Calculated properties

Calculations on n = 3 Ruddlesden–Popper Sr4Ti3O10 with r²SCANh, of the electrons alone, at long wavelengths yield a birefringence of 0.028 and a refractive index of 2.184.

With HSE06+D3, we obtain for chalcopyrite-ordered Ga2SbAs a calculated least direct gap of 1.28 eV, a density of 5.65 g/cm³ and an energy above competing phases of 17 meV/atom. In experiments on GaAs0.5Sb0.5 (alloy, F-43m), the band gap is 0.81 eV.

Calculations on LiCu (space group Fd-3m, #227) with r²SCAN, with independent particles yield a film's extinction coefficient k at 193 nm of 1.23, a film's refractive index n at 193 nm of 0.61 and a thickness for an optical density of 3 at 193 nm of 95 nm.

Calculations on Sc3Te2Se2 (space group C2/m, #12) with the Boltzmann equation for a metal (r²SCAN, scaled by Ziman's formula, with PBEsol's spin-orbit correction) yield a phonon-limited resistivity at 77 K by Ziman's formula in r2SCAN, with any correction for spin-orbit coupling of 8.01 μΩ cm.